DFT results

| crystal | symmetry | system | method | result |
|---|---|---|---|---|
| Co2Al5 | R-3m, rhombohedral | ferromagnetic | DFT (LDA) | average DOS within approximately ±0.4 eV of the Fermi level 0.662 states/eV per atom; DOS spin polarization near E_F -12.62 %; largest local magnetic moment (spin contribution) 0.440 μ_B |
| Pb4V3O10 | I4/mmm, tetragonal | - | DFT-r2SCAN | average DOS within approximately ±0.4 eV of the Fermi level 0.323 states/eV per atom; DOS spin polarization near E_F 97.32 %; largest local magnetic moment (spin contribution) 1.084 μ_B |
| CoFe3N4 | Fmm2, orthorhombic | - | vdW-DF2 | average DOS within approximately ±0.4 eV of the Fermi level 0.610 states/eV per atom |
| Mn2Co21B6 | Fm-3m | at 1.5 GPa | DFT-PBEsol | average DOS within approximately ±0.4 eV of the Fermi level 1.223 states/eV per atom; DOS spin polarization near E_F -18.40 %; largest local magnetic moment (spin contribution) 2.287 μ_B |
| YZnSn | P63/mmc, hexagonal | - | DFT-HSE06 | average DOS within approximately ±0.4 eV of the Fermi level 0.146 states/eV per atom |
| Ti12FeCo3 | C2/m, monoclinic | - | mBEEF | average DOS within approximately ±0.4 eV of the Fermi level 1.129 states/eV per atom |
| CrAu3 | P63/mmc, hexagonal | AFM ↑↑↓↓ | BLYP | average DOS within approximately ±0.4 eV of the Fermi level 0.451 states/eV per atom; largest local magnetic moment (spin contribution) 3.922 μ_B; total energy with respect to the solution started from parallel spins -40.76 meV per Cr atom |
| La2YNi9 | R-3m | +3.38% shear strain between [0001] and [1-100] | DFT-PBEsol | average DOS within approximately ±0.4 eV of the Fermi level 0.963 states/eV per atom; ΔE vs. the undeformed cell 2.481 meV per atom; shear stress τ 1.628 GPa |
| Re3Pt12Cu | P4/mmm | - | DFT-r2SCAN | average DOS within approximately ±0.4 eV of the Fermi level 1.103 states/eV per atom; VRH shear modulus G 100.6 GPa; VRH Young's modulus 270.0 GPa; elastic stiffness constant C11 385.6 GPa; elastic stiffness constant C12 241.1 GPa; elastic stiffness constant C13 236.4 GPa |
| TaNbCo4 | P63mc, hexagonal | ferromagnetic | BEEF-vdW | average DOS within approximately ±0.4 eV of the Fermi level 1.487 states/eV per atom; DOS spin polarization near E_F -11.47 %; largest local magnetic moment (spin contribution) 1.033 μ_B |
| Sc6Zr3SO2 | C2/m, monoclinic | - | HISS+SOC | average DOS within approximately ±0.4 eV of the Fermi level 0.553 states/eV per atom |
| Sr4In3AuN4 | I4mm, tetragonal | biaxially strained by -1.5% in the (001) plane | DFT-PBEsol | average DOS within approximately ±0.4 eV of the Fermi level 0.355 states/eV per atom; ΔE vs. the undeformed cell 4.000 meV per atom; direction-averaged in-plane stress σ_ip (positive for tension) -2.188 GPa |
| WMnFeGa | P4222, tetragonal | under 5 GPa | DFT-r2SCAN | average DOS within approximately ±0.4 eV of the Fermi level 0.400 states/eV per atom |
| MnFeSn | Pnma, orthorhombic | - | DFT-r2SCAN | average DOS within approximately ±0.4 eV of the Fermi level 0.536 states/eV per atom; DOS spin polarization near E_F -27.41 %; largest local magnetic moment (spin contribution) 3.350 μ_B |
| C10H6As4O4 | Fmmm, orthorhombic | biaxially strained by +1.2% in the (001) plane | rVV10 | average DOS within approximately ±0.4 eV of the Fermi level 0.068 states/eV per atom; ΔE vs. the undeformed cell 0.156 meV per atom; direction-averaged in-plane stress σ_ip (positive for tension) 0.131 GPa |
| TaMoCo10 | R-3 | - | DFT-r2SCAN | average DOS within approximately ±0.4 eV of the Fermi level 0.958 states/eV per atom; DOS spin polarization near E_F -48.89 %; largest local magnetic moment (spin contribution) 1.539 μ_B |